First-principles data

Q: What does PBEsol give for Cu4ZrTe4 (I-42m, No. 121)?
A: The mean electron effective mass is 0.61 m_e.